Computed values

tetragonal FeInO₂F₂ (space group I4₁md)
functional: r2SCAN
heat of formation: -2.1 eV/atom

cubic RbTlGe₂Te₃ (space group P2₁3)
functional: r²SCAN+rVV10
heat of formation: -0.3 eV/atom

NaAgXeO2 (space group I41/amd)
functional: r2SCAN
heat of formation: -0.5 eV/atom

monoclinic LiFeGeO₄ (space group Pc)
functional: r²SCAN+U
heat of formation: -1.9 eV/atom

tetragonal NiPtS₂ (space group P4₂/m)
functional: r²SCAN+rVV10
heat of formation: -0.4 eV/atom

trigonal Ca(ClO₄)₂ (calcium perchlorate) (space group P3̄)
functional: r2SCAN
heat of formation: -0.7 eV/atom
observed: Ca(ClO4)2 (Pbca): formation enthalpy -747.8 kJ/mol (298 K)

triclinic SnPO₃Cl₃ (space group P1̄)
functional: r2SCAN
heat of formation: -1.7 eV/atom

monoclinic VB₂O₄ (space group C2/c)
functional: r²SCAN+U
heat of formation: -2.5 eV/atom

orthorhombic RhOSe (space group Iba2)
functional: r²SCAN+rVV10
heat of formation: -0.7 eV/atom

CrSnF7 (space group C2221)
functional: r²SCAN+U+rVV10
heat of formation: -2.8 eV/atom

monoclinic NiInGe (space group P2₁/m)
functional: r2SCAN
heat of formation: -0.1 eV/atom

tetragonal FeCoIrPt (space group P4mm)
functional: r2SCAN
heat of formation: -0.1 eV/atom

trigonal Mg₈VO₉ (space group P3̄m1)
functional: r2SCAN
heat of formation: -2.9 eV/atom

orthorhombic Sc₂Te₂Se (space group Fdd2)
functional: r²SCAN+rVV10
heat of formation: -1.6 eV/atom

YSc4N5 (space group R-3m)
functional: r2SCAN
heat of formation: -2.1 eV/atom

rhombohedral Ca₃PaHf₃TaO₁₄ (space group R3̄m)
functional: r2SCAN
heat of formation: -3.6 eV/atom

orthorhombic SnIr₂O₇ (space group Immm)
functional: r²SCAN+rVV10
heat of formation: -1.0 eV/atom

monoclinic BiInTe (space group P2₁/m), without spin polarization
functional: r²SCAN+rVV10
heat of formation: -0.2 eV/atom

triclinic (NH₄)₂Rb₃Al₄TaF₂₂ (space group P1)
functional: HSE06
heat of formation: -2.8 eV/atom

monoclinic SnNbO₃ (space group P2₁/c)
functional: r²SCAN+rVV10
heat of formation: -2.3 eV/atom

monoclinic WRuIr₂Pt (space group P2₁/m)
functional: r2SCAN
heat of formation: -0.3 eV/atom

tetragonal BaSnMoO₆ (space group P4₂/mmc)
functional: r2SCAN
heat of formation: -2.2 eV/atom

orthorhombic RuIr₂O₇ (space group P2₁2₁2)
functional: r²SCAN+rVV10
heat of formation: -0.9 eV/atom

monoclinic Na₂ZnBe₂O₄ (space group Cm)
functional: r2SCAN
heat of formation: -2.0 eV/atom

orthorhombic GaBi (gallium bismide) (space group Pnnm)
functional: r²SCAN+rVV10
heat of formation: 0.1 eV/atom

cubic GdBi₃O₆ (space group Pa3̄)
functional: r²SCAN+rVV10
heat of formation: -1.9 eV/atom

triclinic Rb₁₀MoAs₁₄O₂S₂I₂ (space group P1)
functional: r²SCAN+rVV10
heat of formation: -0.9 eV/atom

monoclinic Mg₂(SO₄)S (space group C2/m)
functional: r²SCAN+rVV10
heat of formation: -2.0 eV/atom

monoclinic NaV₄O₈ (space group Cm)
functional: r²SCAN+U
heat of formation: -2.4 eV/atom

rhombohedral Al₂RuVO₆ (space group R3)
functional: r²SCAN+U
heat of formation: -2.5 eV/atom

triclinic Al₃Si₄Sb₃ (space group P1), without spin polarization
functional: r²SCAN+rVV10
heat of formation: -0.1 eV/atom

B20 iron monogermanide (space group P2₁3)
functional: r2SCAN
heat of formation: 0.1 eV/atom